DFT results

GGA-PBE gives a 2D form of BiSc3Se2Te4 (remark: doubtful) an ionization potential of 5.7 eV.

r2SCAN+D3(BJ) predicts that a 2D form of LiGaSSe (fixed InGaSSe cell) (remark: doubtful) has an ionization potential of 3.6 eV.

GGA-PBEsol predicts that a 2D form of TaIrTe4 (+0.5% equibiaxial in-plane strain) has an ionization potential of 4.4 eV.

HSE predicts that a 2D form of BiSbSe3 (-1% equibiaxial in-plane strain) (remark: doubtful: the step to a band edge, which was taken from another method's bands, may not hold here) has an ionization potential of 5.8 eV.

HSE06@PBE gives a 2D form of Pb2SSe (uniaxial strain εyy = +1%, y in-plane and ⊥ shortest lattice vector) (remark: doubtful) an ionization potential of 4.7 eV.

BLYP gives a 2D form of Mo2S3Se (+1.2% equibiaxial in-plane strain) (remark: doubtful) an ionization potential of 5.7 eV.

GGA-PBEsol gives a sheet of Sn6MgZnO8 (+4% biaxial strain in its plane) (remark: doubtful) an ionization potential of 4.8 eV.

PW91 predicts that a sheet of SnCdO2 (remark: doubtful) has an ionization potential of 3.8 eV.

LDA gives a 2D form of Sb2SeTe2 (uniaxial Δa/a0 = +1%, with a the shortest lattice vector) (remark: doubtful) an ionization potential of 5.6 eV.

GGA-PBE predicts that a sheet of SnSSe has an ionization potential of 6.2 eV.

HSE06@PBE predicts that a sheet of Ga2TeSe (remark: doubtful) has an ionization potential of 5.9 eV.

GGA-PBE predicts that a 2D form of WSSe (remark: doubtful) has an ionization potential of 5.0 eV.

LDA gives a 2D form of WSeTe (remark: doubtful) an ionization potential of 5.6 eV.

GGA-PBE predicts that a sheet of Cu2WS4 has an ionization potential of 5.6 eV.

GGA-PBE predicts that a 2D form of Bi2S3 has an ionization potential of 6.5 eV.

MS2 predicts that a sheet of As2Se3 has an ionization potential of 5.5 eV.